Computed values

CaTi2O5 (Pbam) | r2SCAN meta-GGA | bulk over shear modulus 2.06 | longitudinal sound speed 7.86 km/s | transverse sound speed 4.27 km/s | mean sound speed 4.77 km/s | Debye temperature 623 K | minimum lattice thermal conductivity 1.8 W/(m K)
MgV4O10 (Amm2) | r²SCAN+U | bulk over shear modulus 3.35 | longitudinal sound speed 5.92 km/s | transverse sound speed 2.74 km/s | mean sound speed 3.08 km/s | Debye temperature 385 K | minimum lattice thermal conductivity 1.1 W/(m K)
Zr4IrPd3 (Pm) | r2SCAN meta-GGA (remark: metallic, and in good metals electrons carry most of the heat) | bulk over shear modulus 4.10 | longitudinal sound speed 4.57 km/s | transverse sound speed 1.96 km/s | mean sound speed 2.22 km/s | Debye temperature 248 K | minimum lattice thermal conductivity 0.67 W/(m K)
BaMn2V2O8 (I41/acd) | r²SCAN+U | bulk over shear modulus 2.11 | longitudinal sound speed 5.49 km/s | transverse sound speed 2.96 km/s | mean sound speed 3.30 km/s | Debye temperature 416 K | minimum lattice thermal conductivity 1.1 W/(m K)
Ni6Al2B (Fm-3m) | r2SCAN meta-GGA (remark: metallic, and in good metals electrons carry most of the heat) | bulk over shear modulus 3.11 | longitudinal sound speed 6.36 km/s | transverse sound speed 3.01 km/s | mean sound speed 3.39 km/s | Debye temperature 459 K | minimum lattice thermal conductivity 1.4 W/(m K)
NbMoO4 (Cmmm) | r²SCAN+U | bulk over shear modulus 2.66 | longitudinal sound speed 7.55 km/s | transverse sound speed 3.78 km/s | mean sound speed 4.24 km/s | Debye temperature 552 K | minimum lattice thermal conductivity 1.6 W/(m K)
Ni4IrPt3 (C2/m) | r2SCAN meta-GGA (remark: metallic, and in good metals electrons carry most of the heat) | bulk over shear modulus 2.29 | longitudinal sound speed 4.87 km/s | transverse sound speed 2.56 km/s | mean sound speed 2.86 km/s | Debye temperature 363 K | minimum lattice thermal conductivity 1.0 W/(m K)
Ba2ZnHfS5 (Cmc21) | r²SCAN+rVV10 | bulk over shear modulus 1.87 | longitudinal sound speed 4.17 km/s | transverse sound speed 2.33 km/s | mean sound speed 2.60 km/s | Debye temperature 266 K | minimum lattice thermal conductivity 0.58 W/(m K)
La4Ni3Pd (Pmm2) | r2SCAN meta-GGA (remark: metallic, and in good metals electrons carry most of the heat) | bulk over shear modulus 4.40 | longitudinal sound speed 3.27 km/s | transverse sound speed 1.36 km/s | mean sound speed 1.54 km/s | Debye temperature 161 K | minimum lattice thermal conductivity 0.41 W/(m K)
Ba5Ga2N4 (Cmce) | r²SCAN+rVV10 (remark: metallic, and in good metals electrons carry most of the heat) | bulk over shear modulus 2.27 | longitudinal sound speed 3.56 km/s | transverse sound speed 1.88 km/s | mean sound speed 2.10 km/s | Debye temperature 215 K | minimum lattice thermal conductivity 0.48 W/(m K)
Ba3Ti4O9 (C2) | r²SCAN+U | bulk over shear modulus 2.18 | longitudinal sound speed 6.10 km/s | transverse sound speed 3.26 km/s | mean sound speed 3.64 km/s | Debye temperature 455 K | minimum lattice thermal conductivity 1.2 W/(m K)
TaPd5 (C2/m) | r2SCAN meta-GGA (remark: metallic, and in good metals electrons carry most of the heat) | bulk over shear modulus 3.04 | longitudinal sound speed 4.84 km/s | transverse sound speed 2.31 km/s | mean sound speed 2.60 km/s | Debye temperature 313 K | minimum lattice thermal conductivity 0.86 W/(m K)
RbScO2 (R-3m) | r2SCAN meta-GGA | bulk over shear modulus 1.63 | longitudinal sound speed 6.48 km/s | transverse sound speed 3.76 km/s | mean sound speed 4.18 km/s | Debye temperature 508 K | minimum lattice thermal conductivity 1.3 W/(m K)
Fe10O11 (P-1) | r²SCAN+U | bulk over shear modulus 2.40 | longitudinal sound speed 6.80 km/s | transverse sound speed 3.52 km/s | mean sound speed 3.94 km/s | Debye temperature 539 K | minimum lattice thermal conductivity 1.6 W/(m K)
K3OCl (Pnma) | r²SCAN+rVV10 | bulk over shear modulus 2.47 | longitudinal sound speed 4.21 km/s | transverse sound speed 2.16 km/s | mean sound speed 2.42 km/s | Debye temperature 243 K | minimum lattice thermal conductivity 0.54 W/(m K)
Fe3(SO4)4·2H2O (P21/c) | r²SCAN+U | bulk over shear modulus 1.47 | longitudinal sound speed 5.86 km/s | transverse sound speed 3.51 km/s | mean sound speed 3.88 km/s | Debye temperature 524 K | minimum lattice thermal conductivity 1.5 W/(m K)